| Formula | Symmetry | Case | Functional | Remark | Result |
|---|---|---|---|---|---|
| Ni₃Pd₉Ti₄ | Amm2, #38 | neutral missing nickel atom, at the Ni-rich extreme | r²SCAN | - | defect formation enthalpy ΔHf 1.48 eV |
| La4Ni3IrAl4 | Pm | (101) surface | r²SCAN | on the LaNi side of (101), C next to La, H to La and Ni | DFT-r2SCAN reaction barrier for CH₄ dissociation starting from the free molecule and clean surface 0.59 eV; dissociation barrier of adsorbed CH₄ (r2SCAN) 0.75 eV; r2SCAN saddle-point energy for CH₄ dissociation 0.59 eV |
| Hf₂Hg₂N | P3̄m1, #164 | (011̄3) surface | r²SCAN | - | specific surface energy 1.29 J m⁻² |
| AlFeO₅Sr₂ | Ima2, #46 | - | r2SCAN+U | - | calculated density 4.75 g/cm^3; signed distance to the hull of all other phases (positive above) 3 meV atom⁻¹ |
| MoO₄Ta | Cmmm, #65 | - | a search for hops corrected in HSE06 (with a learned potential, which alone relaxed some or all structures) | - | Em (H_i, 3D, HSE06) 1.41 eV |
| AsCaPd | I4₁md, #109 | (112) surface | r²SCAN | on the Pd side of (112), with the saddle 0.13 eV below the gas | DFT-r2SCAN reaction barrier for H₂ dissociation starting from the free molecule and clean surface 0 eV |
| gallium(III) telluride (Ga₂Te₃) | Cc, #9 | (110) surface | r2SCAN+rVV10 | may be polar | specific surface energy 0.54 J m⁻² |
| Ag₈AuO₆₄Sc₇Se₁₆ | C2/m, #12 | - | HSE06 | - | calculated band gap in the presence of spin-orbit coupling 1.60 eV |
| Ba₂Se₄Zr | P4₂/ncm, #138 | - | r²SCAN | - | calculated density 5.08 g/cm^3; signed distance to the hull of all other phases (positive above) 33 meV atom⁻¹; cohesive energy Ec 4.89 eV/atom |
| AlCuLi | P3m1, #156 | - | r²SCAN | - | incompressibility 82 GPa |
| BrCl₂In | P4₂/mnm, #136 | - | r2SCAN+rVV10 | - | formation energy from the elements -1.26 eV/atom |
| CsRu₂Sc₃Sn | I4/mmm, #139 | - | r²SCAN | the magnetic order is undecided | net magnetization 0.03 μ_B/atom |